{"formula": "InAl5N6", "sg": "P-3m1, no. 164", "xc": "r2SCANh", "calculated band gap [eV]": 4.6}
{"formula": "Ni", "sg": "Fm-3m", "xc": "PBE", "magnetic moment [μB/atom]": 0.6, "expt.": "saturation moment per atom = 0.606 μB (extrapolated to 0 K)"}
{"formula": "Ti2Zr3N5", "sg": "C2/m, no. 12", "case": "shear strain of +6.75% between the [001] and [010] directions", "xc": "PBEsol", "density of states within about 0.2 eV of the Fermi level [states/eV per atom]": 0.385, "energy relative to the unstrained cell [meV/atom]": 30.92, "shear stress [GPa]": 13.49}
{"formula": "SiGe3", "sg": "P3m1", "case": "+3% biaxial strain in the (0001) plane", "xc": "CHGNet 0.3.0 (machine-learned potential)", "energy relative to the unstrained cell [meV/atom]": 6.069, "mean in-plane stress, positive in tension [GPa]": 1.375}